crystal & case & method & remark & result \\
\hline
(In, Y)-codoped w-AlN with In on 4.17% and Y on 4.17% of cation sites & zero pressure, one Al$_{44}$In$_{2}$Y$_{2}$N$_{48}$ SQS & DFT-LDA & - & longitudinal acoustic velocity along c (open circuit) 10.02 km s⁻¹ \\
polar orthorhombic (Pca21) Hf0.5Zr0.5O2 with Sc on 6.25% of the cation sites and W on 3.12% of the cation sites & stress-free, one quasi-random Zr15Hf14Sc2WO64 cell & HSE06 hybrid DFT & - & mean strain-clamped static permittivity, electronic plus ionic 23.5; static dielectric constant along the long a axis at fixed strain 20.0; static relative permittivity ε$_{r}$ along the b axis at constant strain 25.6; static dielectric constant parallel to the polarization axis c at constant strain 25.0 \\
a-InGaZnO (In:Ga:Zn = 3:1:2) & Ga atom (bonded to 4 O at 1.82 to 1.93 Å), quenched structure 2, no defects & r2SCAN with semicore states & such values missed their lab check; a learned potential made the glass & ⁷¹Ga quadrupolar coupling constant C_Q 23.2 MHz \\
Si-terminated ZrSi$_{2}$(021) with N at the transition state for inward diffusion & axes c < a < b, 1.6 N atoms/nm², between its most stable site on the surface and that up to 2.58 Å deep & rev-vdW-DF2 & - & z(N) − z(top atoms of clean surface) -0.10 Å; shortest N–Si distance 1.74 Å; q$_{Bader}$(N) -1.74 e \\